Computed values

At the r2SCAN+rVV10 level, Ba2Sn2Bi2As [C2/m] shows a N(E_F) with SOC of 0.40 per eV per atom. At the r2SCAN+rVV10 level, AgSn2SbSe4 [P2/m] shows a N(E_F) with SOC of 0.14 per eV per atom. At the r²SCAN level, Ti2NbIr5 [Pbam] shows a N(E_F) with SOC of 0.52 per eV per atom and an atomisation energy per atom including spin-orbit effects of 6.70 eV per atom. At the r²SCAN level, ZrTiSbAs [P-3m1] shows a N(E_F) with SOC of 0.35 per eV per atom. According to r²SCAN, Ni7Ir [Fm-3m] has a N(E_F) with SOC of 1.26 per eV per atom and an atomisation energy per atom including spin-orbit effects of 4.79 eV per atom. At the r²SCAN level, SrMgAu4Zn2 [R-3m] shows a N(E_F) with SOC of 0.34 per eV per atom. At the r²SCAN level, Pd4Ag2Au5 [P-1] shows a N(E_F) with SOC of 0.29 per eV per atom. At the r²SCAN level, Ce3Pb5Sn2 [Cmmm] shows a N(E_F) with SOC of 0.52 per eV per atom. At the r2SCAN+rVV10 level, NaCuSbTe3 [P21/m] shows a N(E_F) with SOC of 0.41 per eV per atom. According to r2SCAN+rVV10, Tl3GaCr2Te6 [C2/m] has a N(E_F) with SOC of 0.24 per eV per atom. According to r²SCAN, LaAu3Ga3 [Pmmn] has a N(E_F) with SOC of 0.30 per eV per atom. According to r²SCAN, Hf2Rh3In [P-3m1] has a N(E_F) with SOC of 0.75 per eV per atom. At the r²SCAN level, Co3PtAl4 [P4/mmm] shows a N(E_F) with SOC of 0.22 per eV per atom and an atomisation energy per atom including spin-orbit effects of 4.85 eV per atom. According to r²SCAN, TiNbIr2 [P4/mmm] has a N(E_F) with SOC of 0.31 per eV per atom and an atomisation energy per atom including spin-orbit effects of 6.74 eV per atom. According to r²SCAN, La2Mg6Sn3 [P-62m] has a N(E_F) with SOC of 0.17 per eV per atom. According to r²SCAN, Nb3PdAu [I4mm] has a N(E_F) with SOC of 0.53 per eV per atom. According to r2SCAN+rVV10, La2InGaTe5 [Cmc21] has a N(E_F) with SOC of 0.13 per eV per atom. At the r²SCAN level, Mg3In3Sn [P63/m] shows a N(E_F) with SOC of 0.45 per eV per atom. At the r²SCAN level, Sr3AuZn3 [C2/m] shows a N(E_F) with SOC of 0.69 per eV per atom. At the r²SCAN level, NiRuSn4 [I4/mcm] shows a N(E_F) with SOC of 0.41 per eV per atom. According to r²SCAN, Mn3AuN [Pm-3m] has a N(E_F) with SOC of 0.27 per eV per atom. According to r²SCAN, CuInSn4 [C2/c] has a N(E_F) with SOC of 0.41 per eV per atom. According to r²SCAN, CoIr2 [I4/mmm] has a N(E_F) with SOC of 0.96 per eV per atom and an atomisation energy per atom including spin-orbit effects of 5.76 eV per atom. According to r²SCAN, NiPdSn4 [P4/mmm] has a N(E_F) with SOC of 0.37 per eV per atom.